C6H3I3 (space group C2/c, no. 15) was studied in r2SCAN+D3(BJ)+SOC, where its directionally averaged hole effective mass (harmonic mean) equals 1.428 m_0.

Within hybrid DFT (HSE06), SiC (space group P-4m2) (-1% biaxial strain in the (001) plane) is found to have a N(E) within ~0.2 eV of EF of 0.152 states/eV per atom.